Computed values

| compound | system | theory | remark | result |
|---|---|---|---|---|
| otherwise clean Ge(001)-(2×1) surface | reaction SiHCl2* → SiHCl* + Cl* (decomposition of an adsorbed fragment; the group's Cl moves to a surface Ge atom that is bonded to its site, and its Si atom bonds to a surface Ge atom that is bonded to its site) at neighbouring atoms of two dimers in one row (Ge-SiHCl2 and Ge-H), 2.56 nm² cell | HSE06-D3(BJ)//r²SCAN+rVV10 | r2SCAN+rVV10 missed its lab check on barriers; a state with two lone dangling bonds may have a lower, spin-polarized form; the reference surface relaxed to a lower form | forward activation energy 0.93 eV; reverse barrier 0.58 eV |
| Si0.5Ge0.5(100)-(2×1):H (one H per dimer atom) | etch step (*Si)GeH3 → *SiH + GeH2(g) (GeH2 leaving; once the site has reacted with 2 H2), at the Ge that starts bonded to H at 1.53, H at 1.53, H at 1.54 and Si at 2.40 Å, whose 1.53 Å bond breaks, whose 2.40 Å bond breaks, 1.22 nm² cell | RPBE//r²SCAN+rVV10 | r2SCAN+rVV10 missed its lab check on barriers; a lower path may exist; one random arrangement of the alloy; the saddle covers only part of the step | reaction barrier height 1.26 eV; maximum energy increase from any state to any later state along the reaction path, counting desorption 1.26 eV |
| Si(100)-(2×1) with a monolayer of hydrogen (one H on every dimerized Si) | reaction Si-H* + TaF5 → Si-TaF4* + HF (ligand exchange on a hydrogen-ended surface), 1.18 nm² cell | HSE06-D3(BJ)//r²SCAN+rVV10 | not checked against measurements | E(TS) − E(adsorbed reactants) 1.68 eV; ΔETS (vs. separated reactants) 1.03 eV; transition-state energy relative to the adsorbed products 0.38 eV; overall barrier height including desorption, max(Ej − Ei) over all states i and later states j 1.68 eV |
| bare Al(111) facet | reaction Ti(NMe2)3* → Ti(NMe2)2* + NMe2* (further dissociation; following Ti(NMe2)4 → Ti(NMe2)3* + NMe2*; the grafted Ti is bonded to three Al of the surface), 1.10 nm² cell | r²SCAN+rVV10 | not checked against measurements; a structure isn't fully relaxed | forward activation energy 0.86 eV; reverse barrier 0.05 eV |
| amorphous SiO2 with a surface OH density of 4.1 nm⁻² | reaction O-H* + O-Mg(OH)* → (O)2Mg* + H2O (condensation; following O-H* + MgCp2 → O-Mg(C5H5)* + CpH and then O-Mg(C5H5)* + H2O → O-Mg(OH)* + CpH; the grafted Mg is bonded to one O and two OH of the surface), 1.45 nm² cell | RPBE//r²SCAN+rVV10 | not checked against measurements; one patch of a glass that a learned potential made; the starting surface has a lower form | activation energy Ea 0.13 eV; transition-state energy relative to the adsorbed products 0.22 eV; overall barrier height including desorption, max(Ej − Ei) over all states i and later states j 0.68 eV |
| (-111) surface of β-ZrF4 | ligand transfer F* + Al(CH3)3 → CH3* + AlF(CH3)2, which hands CH3 to a top Zr atom (originally bonded to 6 F), 1.80 nm² cell | rev-vdW-DF2//r²SCAN+rVV10 | r2SCAN+rVV10 missed its lab check on barriers; a higher saddle may lie on the way; a lower path may exist | forward activation barrier starting from the adsorbed reactant 0.32 eV; ΔETS (relative to the separated reactants) -0.31 eV; ETS − E_products(ads) 0.56 eV |
| clean (110) face of GaAs | reaction Te (adatom) + As (top layer) → Te (top layer) + As (adatom) (an adatom's exchange into the top layer), 1.35 nm² cell | HSE06-D3(BJ)//r²SCAN+rVV10 | not checked against measurements | forward activation energy 0.77 eV; reverse barrier 0.53 eV |
| NH2/NH-terminated a-Si3N4 (4.3 NH2 nm⁻², 4.3 NH nm⁻²) | etch step (*N)2(*NH)SiF + HF(g) → (*N)(*NH)SiF2 + *NH (HF breaking the Si-N back bond (to *N)), at the Si that starts bonded to F at 1.61, N at 1.70, N at 1.78 and N at 1.82 Å, whose 1.78 Å bond breaks, 1.16 nm² cell | HSE06-D3(BJ)//r²SCAN+rVV10 | r2SCAN+rVV10 missed its lab check on barriers; a higher saddle may lie on the way; a proton is already shared or passed in the adsorbed state; its edge-sharing tetrahedra may be unusually reactive; one patch of a glass that a learned potential made; one site of one small amorphous model; the surface is metastable, as it has a lower form | E(TS) − E(adsorbed reactants) 1.52 eV |
| otherwise clean GaAs(001)-β2(2×4) | reaction C2H5* + H* → C2H6(g) (recombinative desorption) at a threefold atom at the trench's edge and the dimer atom that it bears (Ga-C2H5 and As-H), 2.55 nm² cell | RPBE//r²SCAN+rVV10 | r2SCAN+rVV10 missed its lab check on barriers; a higher saddle may lie on the way; the surface rearranged as it relaxed | forward activation energy 1.61 eV; barrier for the back reaction of the adsorbed products 2.05 eV |
| AlN(10-10) (clean surface) | etch step SF4(g) → 2 F (each on 1 Al) + SF2 (on 1 N), with the surface's Al-N formed, and Al-N parted (SF4 breaking its S-F bond), 0.93 nm² cell | r²SCAN+rVV10 | not checked against measurements; crowded by its periodic images; no saddle was found | E_act (measured from the beginning of the reaction pathway) 0.00 eV |
| amorphous Zr2Al2O7 | reaction Zr-O + H2 → Zr-H + H-O of one molecule with one Zr-O bond, at the bond with the lowest transition state found | r²SCAN on r²SCAN+rVV10 geometries | barely checked against measurements; a learned potential made the glass; probably about 0.2 eV too low, to judge by coupled cluster on molecules; the search is unsure in glasses with a metal | ΔE‡ relative to the molecule's lowest minimum beside the bond 0.40 eV |
| hydroxylated bixbyite Y2O3(111) with 3.1×10¹⁴ cm⁻² bridging OH groups | reaction O-H* + WF6 → O-WF5* + HF (first ligand exchange), 1.94 nm² cell | RPBE//r²SCAN+rVV10 | r2SCAN+rVV10 missed its lab check on barriers; a higher saddle may lie on the way; a more strongly bound state lies off this path; other bonds change too | surface reaction barrier from the adsorbed reactant, E_act 1.61 eV |